Compound; Space group; Case; Method; Result
PdSiP2; Ima2; -; MACE-MPA-0 (machine-learned potential); cell volume per atom 18.5 Å³/atom
CoNiSe3; Cmc2_1; -; LDA; DOS within ~0.2 eV of E_F 0.743 states/eV per atom
La5Y3Sb8; R-3m; -; r²SCAN; calculated band gap E_g 0.00 eV
MnP-type RuP; -; at 8 GPa; LDA; calculated band gap E_g 0.00 eV
Sn2NbSe6; C2/m; -; r²SCAN+D3(BJ); calculated band gap E_g 0.00 eV
ScZn2LiO4; I-42m; in the unit cell of LiZn2GaO4; GGA-PBEsol; "mean nearest-neighbour (NN) spacing 1.932 Å; mean bond length between the Sc site and its 4 nearest neighbours 1.965 Å"
O3-NaCoO2; R-3m; -; GGA-PBEsol; calculated band gap E_g 0.82 eV
Sn8GePb7; P-4; at 0.5 GPa; r²SCAN; calculated band gap E_g 0.00 eV